crystal & symmetry & system & functional & calculated band gap [eV] \\
\hline
Gd$_{2}$C & R$\bar{3}$m & under uniaxial strain of -3% in the [0001] direction & HSE06 hybrid DFT & 0.00 \\